Simulation summary

When Cl_S (site 4 of 4) in Pt5S4Se3Te3 (P1, no. 1) (1/8 substitution) is calculated with PET-OMAD-S (machine-learned potential) (remark: doubtful: it includes the strain energy of another functional's geometry), the substitution energy is 0.17 eV. When Sb_Rh in B2 InRh (1/16 substitution) is calculated with DFT-PBEsol, the substitution energy is 3.11 eV. We ran PET-OMat-S (machine-learned potential) on Pb_Si (3-fold site) in FeSc2Si2 (C2/m, no. 12) (1/12 substitution) and found that its substitution energy is 2.85 eV. We ran hybrid DFT (HSE06) on Hg_Ag in AgNO3 (R-3c, no. 167) (1/6 substitution) (remark: doubtful: it includes the strain energy of another functional's geometry) and found that its substitution energy is 1.03 eV. When Cu_Mn in MnRbI3 (P63/mmc, no. 194) (1/6 substitution) is calculated with DFT (r2SCAN), the substitution energy is 2.42 eV. When Ga_Zn in ZnRh3Ca2 (R-3m, no. 166) (1/4 substitution) is calculated with hybrid DFT (HSE06), the substitution energy is -0.95 eV. When In_Mg in Pd6TaMg (P4/mmm, no. 123) (1/4 substitution) is calculated with r²SCAN+rVV10, the substitution energy is -0.22 eV. When Lu_Y in In3NiRh2Y3 (P31m, no. 157) (1/9 substitution) is calculated with hybrid DFT (HSE06) (remark: doubtful: it includes the strain energy of another functional's geometry), the substitution energy is 0.09 eV.